Relaxed structures from a DFT study of Ni on Si's site at the perfect screw dislocation in Si (Fd-3m)

They can include metastable forms and reference structures, such as a clean host or a free molecule. Learned potentials proposed many of the starting structures, and made any amorphous part.

The defect in the dipole's cell (NiSi575, charge -2), relaxed in r2SCAN:
576
Lattice="20.3435 -18.8596 1.9249 19.8426 18.8596 -1.9245 0 0 15.3992" pbc="T T T"
Si 28.894 9.816 -0.967
Si 13.284 8.97 -0.681
Si 26.659 9.076 -0.749
Si 24.444 5.934 -0.554
Si 13.28 6.613 -0.617
Si 24.416 13.006 -0.584
Si 17.768 5.875 -0.458
Si 19.988 6.68 -0.452
Si 19.978 9.037 -0.496
Si 15.506 9.773 -0.549
Si 22.201 9.838 -0.544
Si 15.503 12.132 -0.518
Si 22.193 12.197 -0.492
Si 17.724 12.932 -0.448
Si 17.798 3.521 -0.315
Si 17.702 15.288 -0.317
Si 19.915 16.101 -0.298
Si 15.74 0.366 -0.018
Si 22.368 0.417 -0.008
Si 39.054 0.385 0.008
Si 19.848 18.454 -0.048
Si 13.573 -0.448 0.057
Si 5.593 0.443 0.082
Si 28.81 0.558 0.187
Si 24.656 -3.48 0.423
Si 13.506 -2.808 0.367
Si 5.481 2.788 0.365
Si 34.519 3.47 0.379
Si 32.302 2.643 0.491
Si 11.32 -3.698 0.647
Si 26.862 -2.634 0.576
Si 7.714 3.512 0.617
Si 11.308 -6.017 0.718
Si 7.707 5.888 0.713
Si 30.025 6.68 0.832
Si 29.133 -9 0.944
Si 29.122 -6.621 0.883
Si 30.027 9.035 0.911
Si 9.056 -6.686 1.035
Si 9.92 9.027 0.983
Si 27.777 6.018 1.146
Si 9.922 6.66 1.061
Si 31.351 -5.884 1.196
Si 27.771 3.708 1.202
Si 12.158 9.77 1.198
Si 25.55 9.845 1.228
Si 31.335 -3.509 1.293
Si 25.547 12.209 1.292
Si 6.765 -2.663 1.373
Si 12.205 2.683 1.36
Si 14.411 5.847 1.353
Si 16.636 6.645 1.442
Si 23.334 6.694 1.396
Si 16.628 9.002 1.392
Si 23.324 9.053 1.364
Si 18.851 9.804 1.429
Si 14.378 12.916 1.395
Si 4.547 -3.489 1.493
Si 33.572 -2.797 1.534
Si 25.587 2.828 1.48
Si 14.428 3.489 1.5
Si 21.111 5.898 1.479
Si 18.841 12.16 1.471
Si 21.06 12.965 1.458
Si 10.285 -0.547 1.609
Si 18.925 2.735 1.643
Si 21.139 3.543 1.616
Si 21.031 15.319 1.599
Si 33.448 -0.453 1.805
Si 2.195 0.417 1.906
Si 12.405 0.358 1.89
Si 19.003 0.385 1.915
Si 35.679 0.358 1.907
Si 16.793 -0.429 1.963
Si 6.673 -0.338 2.03
Si 23.501 -0.336 1.986
Si 25.714 0.523 1.951
Si 19.152 -16.122 2.181
Si 21.363 -15.304 2.205
Si 21.321 -3.514 2.235
Si 16.837 -2.781 2.197
Si 21.345 -12.947 2.338
Si 19.1 -6.688 2.349
Si 14.623 -3.584 2.297
Si 23.543 -2.691 2.306
Si 35.645 2.702 2.259
Si 4.355 3.578 2.291
Si 16.879 -12.217 2.374
Si 23.563 -12.14 2.417
Si 16.877 -9.857 2.427
Si 19.099 -9.047 2.389
Si 14.634 -5.939 2.425
Si 21.322 -5.874 2.367
Si 14.655 -13.026 2.458
Si 23.566 -9.781 2.453
Si 25.791 -6.608 2.538
Si 10.154 -2.771 2.516
Si 31.141 3.46 2.528
Si 12.417 -9.084 2.619
Si 25.786 -8.968 2.594
Si 12.419 -6.737 2.63
Si 27.999 -5.768 2.745
Si 27.976 -3.348 2.68
Si 28.652 0.505 2.653
Si 8.812 2.869 2.663
Si 31.144 5.829 2.68
Si 8.707 0.561 2.935
Si 28.894 9.825 2.891
Si 7.935 -5.869 3.027
Si 28.895 2.803 3.021
Si 32.502 -6.737 3.116
Si 11.058 5.854 3.053
Si 26.668 6.705 3.137
Si 26.665 9.063 3.131
Si 7.945 -3.5 3.15
Si 30.23 -2.754 3.242
Si 11.06 3.487 3.194
Si 13.284 6.638 3.237
Si 13.276 9.001 3.172
Si 24.45 5.908 3.318
Si 15.505 9.782 3.3
Si 22.198 9.83 3.304
Si 15.498 12.139 3.33
Si 24.412 12.996 3.255
Si 34.708 -3.587 3.446
Si 24.479 3.547 3.434
Si 17.761 5.868 3.39
Si 19.983 6.672 3.394
Si 19.975 9.029 3.351
Si 22.191 12.189 3.355
Si 17.718 12.94 3.404
Si 36.922 -2.785 3.547
Si 3.398 -2.718 3.475
Si 15.569 2.7 3.482
Si 17.787 3.511 3.529
Si 17.694 15.297 3.535
Si 22.259 2.759 3.561
Si 19.907 16.106 3.557
Ni 26.832 -0.432 3.675
Si 3.24 -0.378 3.821
Si 36.864 -0.431 3.776
Si 15.613 0.357 3.837
Si 22.32 0.408 3.844
Si 32.427 0.354 3.838
Si 39.073 0.382 3.83
Si 19.828 18.457 3.825
Si 13.385 -0.456 3.937
Si 20.124 -0.402 3.863
Si 5.405 0.44 3.901
Si 22.489 -16.092 4.104
Si 18.021 -15.346 4.137
Si 17.957 -3.568 4.136
Si 20.169 -2.754 4.119
Si 30.267 -0.523 4.1
Si 13.491 -2.801 4.215
Si 5.467 2.798 4.216
Si 34.504 3.482 4.242
Si 18.002 -12.989 4.278
Si 24.684 -12.927 4.344
Si 20.222 -12.178 4.272
Si 20.22 -9.82 4.316
Si 15.755 -6.727 4.337
Si 22.444 -6.651 4.317
Si 17.973 -5.923 4.266
Si 24.679 -3.473 4.298
Si 13.53 -12.249 4.429
Si 15.753 -9.085 4.367
Si 22.442 -9.012 4.362
Si 24.667 -5.839 4.425
Si 32.279 2.676 4.375
Si 26.907 -12.145 4.517
Si 13.534 -9.894 4.498
Si 26.909 -9.789 4.532
Si 11.259 -3.525 4.462
Si 7.654 3.686 4.503
Si 11.266 -5.901 4.555
Si 26.855 -2.541 4.564
Si 7.667 6.006 4.578
Si 29.135 -6.661 4.707
Si 30.011 6.63 4.671
Si 29.135 -9.025 4.776
Si 9.926 9.034 4.832
Si 30.014 8.997 4.753
Si 9.051 -6.671 4.895
Si 9.919 6.673 4.905
Si 31.392 -6.01 5.027
Si 27.8 5.835 5.003
Si 31.406 -3.69 5.094
Si 27.806 3.446 5.071
Si 12.158 9.779 5.075
Si 25.535 9.865 5.074
Si 25.533 12.219 5.145
Si 6.774 -2.696 5.191
Si 12.214 2.653 5.237
Si 14.41 5.835 5.2
Si 23.325 6.693 5.242
Si 16.628 9 5.239
Si 23.319 9.053 5.215
Si 4.553 -3.506 5.331
Si 25.612 2.609 5.299
Si 21.103 5.899 5.328
Si 16.634 6.64 5.291
Si 18.852 9.803 5.276
Si 18.845 12.162 5.317
Si 14.381 12.915 5.252
Si 21.067 12.968 5.304
Si 33.592 -2.813 5.377
Si 14.435 3.472 5.353
Si 21.043 15.326 5.443
Si 25.715 0.186 5.518
Si 8.69 0.534 5.458
Si 18.914 2.734 5.487
Si 21.128 3.544 5.459
Si 33.627 -0.453 5.663
Si 6.571 -0.372 5.734
Si 18.981 0.382 5.735
Si 16.788 -0.434 5.765
Si 23.45 -0.406 5.789
Si 2.192 0.415 5.803
Si 35.802 0.358 5.753
Si 12.303 0.327 5.882
Si 19.157 -16.127 6.024
Si 16.827 -2.785 6.036
Si 21.369 -15.314 6.05
Si 14.615 -3.594 6.141
Si 21.274 -3.548 6.083
Si 23.482 -2.744 6.145
Si 35.662 2.698 6.098
Si 4.352 3.575 6.147
Si 21.347 -12.958 6.186
Si 16.874 -12.216 6.226
Si 19.092 -9.056 6.241
Si 19.085 -6.702 6.202
Si 21.303 -5.898 6.217
Si 14.652 -13.021 6.319
Si 23.566 -12.155 6.267
Si 16.871 -9.86 6.279
Si 23.561 -9.8 6.301
Si 14.628 -5.95 6.265
Si 12.401 -9.097 6.441
Si 25.788 -9.02 6.438
Si 12.405 -6.737 6.432
Si 25.786 -6.66 6.382
Si 8.819 2.757 6.37
Si 31.11 3.471 6.419
Si 28.015 -3.542 6.467
Si 10.162 -2.88 6.508
Si 31.128 5.84 6.542
Si 28.014 -5.895 6.59
Si 30.328 -0.58 6.635
Si 28.89 9.803 6.731
Si 10.268 -0.574 6.787
Si 7.918 -5.864 6.886
Si 30.256 -2.887 6.942
Si 11.041 5.849 6.897
Si 26.659 6.696 6.927
Si 26.658 9.051 6.947
Si 32.501 -6.726 7.009
Si 7.914 -3.499 7.029
Si 28.9 2.733 7.04
Si 11.029 3.48 7.016
Si 13.284 8.967 7.017
Si 24.457 5.859 7.128
Si 13.28 6.612 7.082
Si 15.505 9.772 7.15
Si 24.415 13.007 7.114
Si 24.486 3.48 7.228
Si 17.766 5.875 7.241
Si 19.986 6.679 7.245
Si 19.976 9.036 7.203
Si 22.2 9.838 7.153
Si 15.503 12.13 7.179
Si 22.192 12.198 7.208
Si 34.71 -3.59 7.3
Si 3.417 -2.719 7.317
Si 15.583 2.707 7.34
Si 17.723 12.933 7.251
Si 36.92 -2.784 7.407
Si 22.251 2.745 7.393
Si 17.795 3.52 7.382
Si 17.703 15.289 7.382
Si 19.915 16.104 7.402
Si 32.372 0.314 7.544
Si 19.848 18.456 7.648
Si 3.369 -0.376 7.678
Si 20.078 -0.411 7.698
Si 26.632 -0.417 7.677
Si 36.862 -0.434 7.666
Si 15.738 0.364 7.678
Si 22.283 0.395 7.654
Si 39.054 0.385 7.7
Si 13.571 -0.449 7.755
Si 5.594 0.443 7.781
Si 22.483 -16.091 7.964
Si 18.031 -15.343 7.981
Si 17.937 -3.568 7.986
Si 20.147 -2.76 7.968
Si 28.747 0.512 7.963
Si 18.006 -12.988 8.125
Si 20.224 -12.181 8.118
Si 17.96 -5.924 8.116
Si 24.644 -3.516 8.121
Si 13.503 -2.81 8.066
Si 5.481 2.787 8.065
Si 34.516 3.466 8.08
Si 24.684 -12.929 8.204
Si 20.217 -9.827 8.164
Si 15.746 -9.085 8.218
Si 22.438 -9.023 8.21
Si 15.742 -6.727 8.189
Si 22.433 -6.668 8.164
Si 32.297 2.64 8.194
Si 13.517 -12.236 8.282
Si 13.518 -9.871 8.346
Si 24.657 -5.871 8.265
Si 11.317 -3.702 8.346
Si 26.872 -2.715 8.289
Si 7.714 3.51 8.318
Si 26.901 -12.132 8.416
Si 26.907 -9.782 8.412
Si 11.304 -6.023 8.417
Si 7.708 5.885 8.415
Si 30.013 6.663 8.532
Si 29.146 -9.045 8.641
Si 29.148 -6.687 8.571
Si 30.019 9.023 8.611
Si 9.053 -6.696 8.734
Si 9.925 9.013 8.692
Si 27.763 5.989 8.847
Si 9.925 6.65 8.766
Si 31.362 -5.905 8.892
Si 27.749 3.668 8.911
Si 12.162 9.761 8.901
Si 25.55 9.839 8.918
Si 31.358 -3.531 8.978
Si 23.328 9.037 9.049
Si 25.546 12.205 8.987
Si 6.765 -2.663 9.073
Si 12.205 2.685 9.062
Si 14.411 5.847 9.054
Si 16.636 6.645 9.142
Si 23.34 6.671 9.068
Si 16.627 9.002 9.092
Si 18.85 9.804 9.128
Si 14.382 12.911 9.095
Si 4.547 -3.489 9.193
Si 33.588 -2.805 9.229
Si 25.568 2.767 9.2
Si 14.428 3.488 9.201
Si 21.112 5.893 9.173
Si 18.839 12.16 9.171
Si 21.058 12.966 9.155
Si 10.288 -0.548 9.31
Si 18.922 2.731 9.338
Si 21.138 3.537 9.306
Si 21.03 15.321 9.299
Si 33.471 -0.459 9.489
Si 25.503 0.41 9.527
Si 23.335 -0.391 9.636
Si 2.195 0.418 9.604
Si 12.408 0.358 9.592
Si 18.986 0.382 9.615
Si 35.696 0.357 9.596
Si 16.781 -0.431 9.665
Si 6.673 -0.338 9.73
Si 19.151 -16.123 9.877
Si 21.362 -15.306 9.903
Si 21.277 -3.543 9.926
Si 16.829 -2.784 9.898
Si 21.342 -12.951 10.038
Si 19.085 -6.702 10.048
Si 14.617 -3.588 9.998
Si 23.489 -2.732 9.978
Si 35.651 2.701 9.955
Si 4.355 3.578 9.991
Si 16.874 -12.222 10.073
Si 23.561 -12.148 10.117
Si 16.87 -9.864 10.126
Si 19.091 -9.058 10.088
Si 14.629 -5.944 10.125
Si 21.303 -5.897 10.064
Si 14.651 -13.03 10.158
Si 23.562 -9.791 10.152
Si 25.789 -6.632 10.235
Si 10.156 -2.773 10.216
Si 31.153 3.477 10.237
Si 12.41 -9.092 10.319
Si 25.783 -8.986 10.294
Si 12.414 -6.743 10.33
Si 28.04 -3.505 10.321
Si 28.028 -5.87 10.43
Si 8.812 2.868 10.364
Si 31.151 5.842 10.383
Si 28.798 0.549 10.484
Si 8.708 0.561 10.636
Si 28.894 9.827 10.588
Si 7.935 -5.871 10.725
Si 32.509 -6.747 10.816
Si 7.946 -3.502 10.848
Si 28.906 2.858 10.751
Si 11.058 5.855 10.761
Si 26.663 6.715 10.83
Si 26.664 9.07 10.825
Si 30.257 -2.784 10.924
Si 11.061 3.487 10.898
Si 13.285 6.637 10.94
Si 13.277 9 10.877
Si 24.443 5.922 11.006
Si 19.976 9.027 11.049
Si 15.505 9.781 11.003
Si 22.2 9.825 10.991
Si 15.497 12.138 11.034
Si 22.192 12.185 11.048
Si 24.412 12.995 10.951
Si 34.715 -3.593 11.147
Si 24.459 3.568 11.122
Si 17.763 5.866 11.089
Si 19.986 6.67 11.091
Si 17.717 12.94 11.105
Si 36.927 -2.787 11.247
Si 3.397 -2.717 11.175
Si 15.571 2.7 11.183
Si 17.79 3.509 11.229
Si 17.693 15.296 11.239
Si 22.249 2.762 11.257
Si 19.906 16.107 11.259
Si 26.769 -0.347 11.406
Si 3.239 -0.377 11.52
Si 36.874 -0.432 11.473
Si 15.618 0.358 11.545
Si 22.292 0.414 11.545
Si 32.505 0.354 11.535
Si 39.08 0.384 11.528
Si 19.826 18.457 11.528
Si 13.389 -0.455 11.641
Si 20.104 -0.403 11.569
Si 5.404 0.441 11.601
Si 22.489 -16.092 11.803
Si 18.026 -15.346 11.836
Si 17.953 -3.568 11.838
Si 20.164 -2.754 11.82
Si 30.389 -0.558 11.801
Si 13.493 -2.8 11.918
Si 5.467 2.799 11.917
Si 34.518 3.487 11.941
Si 18.003 -12.989 11.977
Si 24.683 -12.928 12.045
Si 20.222 -12.179 11.972
Si 20.218 -9.821 12.016
Si 15.754 -6.725 12.038
Si 22.438 -6.656 12.013
Si 17.972 -5.923 11.967
Si 24.639 -3.485 11.966
Si 13.536 -12.243 12.129
Si 15.755 -9.082 12.067
Si 22.441 -9.015 12.062
Si 24.661 -5.848 12.114
Si 26.859 -2.663 12.094
Si 32.299 2.679 12.073
Si 26.907 -12.148 12.219
Si 13.536 -9.889 12.198
Si 26.909 -9.793 12.236
Si 11.26 -3.525 12.163
Si 7.654 3.686 12.204
Si 11.267 -5.9 12.254
Si 7.667 6.007 12.281
Si 29.144 -6.68 12.422
Si 30.023 6.654 12.373
Si 29.138 -9.039 12.486
Si 9.921 9.044 12.547
Si 30.021 9.016 12.453
Si 9.051 -6.669 12.593
Si 9.917 6.679 12.612
Si 31.4 -6.02 12.729
Si 27.805 5.892 12.706
Si 31.411 -3.701 12.8
Si 27.812 3.523 12.786
Si 12.157 9.783 12.78
Si 25.535 9.871 12.771
Si 25.533 12.224 12.842
Si 6.775 -2.697 12.89
Si 12.216 2.653 12.938
Si 14.412 5.835 12.901
Si 23.32 6.71 12.935
Si 16.63 8.999 12.94
Si 23.316 9.065 12.908
Si 4.553 -3.506 13.029
Si 25.583 2.79 13.046
Si 21.105 5.902 13.028
Si 16.637 6.64 12.992
Si 18.854 9.802 12.975
Si 18.846 12.16 13.017
Si 14.379 12.916 12.957
Si 21.069 12.964 13.001
Si 33.599 -2.815 13.076
Si 14.437 3.472 13.054
Si 21.043 15.323 13.142
Si 8.69 0.534 13.158
Si 18.918 2.735 13.19
Si 21.13 3.546 13.164
Si 25.689 0.45 13.344
Si 33.667 -0.457 13.373
Si 6.57 -0.373 13.434
Si 16.801 -0.43 13.477
Si 23.471 -0.366 13.472
Si 2.191 0.416 13.505
Si 19 0.385 13.458
Si 35.83 0.36 13.457
Si 12.303 0.327 13.585
Si 19.161 -16.125 13.723
Si 16.835 -2.781 13.742
Si 21.372 -15.312 13.75
Si 14.622 -3.589 13.844
Si 21.296 -3.523 13.779
Si 23.511 -2.708 13.837
Si 35.672 2.701 13.799
Si 4.352 3.579 13.847
Si 21.349 -12.955 13.886
Si 16.881 -12.21 13.926
Si 19.099 -9.046 13.941
Si 19.096 -6.689 13.902
Si 21.316 -5.88 13.916
Si 14.66 -13.015 14.018
Si 23.568 -12.149 13.967
Si 16.877 -9.852 13.979
Si 23.564 -9.792 14.002
Si 14.634 -5.944 13.966
Si 12.408 -9.085 14.141
Si 25.791 -9.007 14.137
Si 12.41 -6.728 14.132
Si 25.786 -6.643 14.079
Si 27.999 -3.479 14.149
Si 8.82 2.756 14.07
Si 31.132 3.491 14.109
Si 10.163 -2.879 14.207
Si 31.142 5.857 14.24
Si 28.007 -5.847 14.272
Si 30.374 -0.574 14.302
Si 10.268 -0.573 14.486
Si 7.919 -5.862 14.584
Si 30.255 -2.873 14.636
Si 11.041 5.85 14.597
Si 26.659 6.73 14.636
Si 32.496 -6.721 14.719
Si 7.914 -3.497 14.728
Si 28.921 2.778 14.719
Si 11.029 3.48 14.716
Si 34.703 -3.589 15.008
Si 3.417 -2.721 15.017
Si 15.586 2.708 15.041
Si 24.461 3.586 14.963
Si 36.915 -2.784 15.11
Si 22.259 2.765 15.105
Si 32.395 0.32 15.237
Si 3.368 -0.377 15.378
Si 20.139 -0.394 15.417
Si 36.862 -0.434 15.38
Si 26.67 -0.315 15.395
Si 22.484 -16.09 15.665
Si 18.038 -15.338 15.682
Si 17.961 -3.555 15.688
Si 20.179 -2.744 15.676
Si 18.011 -12.983 15.825
Si 20.229 -12.174 15.818
Si 17.974 -5.912 15.817
Si 24.686 -12.924 15.904
Si 20.224 -9.817 15.864
Si 15.755 -9.075 15.918
Si 22.445 -9.009 15.91
Si 15.753 -6.717 15.889
Si 22.445 -6.65 15.864
Si 13.528 -12.223 15.981
Si 13.527 -9.86 16.046
Si 24.665 -5.842 15.963
Si 26.902 -12.122 16.116
Si 26.906 -9.769 16.113
